compound; space group; method; result
tetragonal ZrRh₂Zn; P4/mmm, No. 123; r²SCAN; average interband ε₂ between 800 and 2500 nm 22
IrAl6Si2; P-62m; r²SCAN; "main component V_zz of the EFG tensor at Si 1.58 ×10²¹ V/m²; (V_xx − V_yy)/V_zz at the Si site 0.00"
tetragonal Mg₃RhAg₂; P4/mmm, No. 123; r²SCAN; enthalpy of formation -0.32 eV atom⁻¹
monoclinic Ac₂CdMnO₆; C2/m, No. 12; r2SCAN+U; enthalpy of formation -2.79 eV atom⁻¹